{"compound": "BaTaO3", "space_group": "Pm-3m", "method": "r2SCAN+rVV10", "volume [Å³ per atom]": 14}
{"compound": "Zr₅AlSb₂", "space_group": "I4/mcm, tetragonal", "method": "r2SCAN+rVV10", "formation energy [eV per atom]": -0.8}
{"compound": "LaLuBiO₂", "space_group": "P4/mmm, tetragonal", "method": "r2SCAN+rVV10", "net magnetic moment [μB per atom]": 0.0}
{"compound": "Ti₂MoCd", "space_group": "Fm3̄m, cubic", "method": "r2SCAN+rVV10", "net magnetic moment [μB per atom]": 0.0}